Within vdW-DF2, a Hf$_{2}$Sc$_{3}$N$_{4}$(001) slab in #12 (20.2 Å film) is found to have a D(E) averaged from about 0.2 eV below to about 0.2 eV above E$_{F}$ of 0.436 states/eV per atom.
A slab cut parallel to the (10$\bar{1}$0) plane of MnTiBa$_{2}$Se$_{6}$ (about 12 Å thick, with Te for the outermost Se) was studied in DFT (LDA), where its D(E) averaged from about 0.2 eV below to about 0.2 eV above E$_{F}$ equals 0.376 states/eV per atom, its spin polarization P close to the Fermi level equals 11.68 % and its maximum site-projected spin moment equals 2.530 μB.
Within DFT (r2SCAN), an AlZr$_{4}$(110) slab in #87 (19.8 Å film) is found to have a D(E) averaged from about 0.2 eV below to about 0.2 eV above E$_{F}$ of 1.267 states/eV per atom.
The (110) surface of V5CoPt4 in P4/mmm (3.8 Å film) was studied in DFT (r2SCAN), where its D(E) averaged from about 0.2 eV below to about 0.2 eV above E$_{F}$ equals 1.240 states/eV per atom.